rhombohedral AuCrO2 (R-3m) was studied in PBEsol, where its net moment equals 0.0 μB per atom.

Within r2SCAN, tetragonal CsBe4P3 (P4/mmm) is found to have a net moment of 0.0 μB per atom.